fcc Ag(111)/tetragonal Ag2BaGeS4(110) interface, lattice match 3 by r²SCAN+rVV10 with HSE06 band edges (remark: this method failed a lab check: a barrier's change between two metals on one substrate) → n-type Schottky barrier 0.947 eV, p-type Schottky barrier 0.680 eV
rhombohedral KDyS2(10-11) with a trigonal Ag2BaS2(0001) overlayer, lattice match 3 by r²SCAN+rVV10 with HSE06 band edges (remark: 4f levels left out) → valence band discontinuity ΔEv (positive if higher in Ag2BaS2) 1.16 eV, conduction band discontinuity ΔEc (positive if higher in Ag2BaS2) -0.0121 eV
F-43m HoAuSn(110) on F-43m InP(110) by r²SCAN+rVV10 with HSE06 band edges (remark: 4f levels left out) → valence band discontinuity ΔEv (positive if higher in HoAuSn) 1.15 eV, conduction band discontinuity ΔEc (positive if higher in HoAuSn) -0.192 eV
orthorhombic Ru5Si3(100)/wurtz-stannite Cu2MgSiS4(110) interface by r²SCAN+rVV10 with HSE06 band edges (remark: this method failed a lab check: a barrier's change between two metals on one substrate) → n-type Schottky barrier 2.04 eV, p-type Schottky barrier 1.07 eV
orthorhombic PtSi(101) deposited on monoclinic ZrSe3(001) by r²SCAN+rVV10 → minimum atom–atom distance between film and substrate 2.42 angstrom, interfacial dipole shift 0.149 eV
Bi2TeS2 [R3m] by r²SCAN+D4 → G 19 GPa, modulus of elasticity 47 GPa
film of Pt(111) on TiO2(101) (rutile structure) by r²SCAN+rVV10 (remark: this method failed a lab check: a work of adhesion's change between two substrates) → W_sep 1.06 J m⁻², interfacial work of adhesion (bounded above by 2γ of the metal) 1.06 J m⁻², angle of contact 120 degrees
Cc BiScO3(010) on Pnma LaInO3(100) by r²SCAN+rVV10 with HSE06 band edges → valence band discontinuity ΔEv (positive if higher in BiScO3) 0.302 eV, conduction band discontinuity ΔEc (positive if higher in BiScO3) -0.462 eV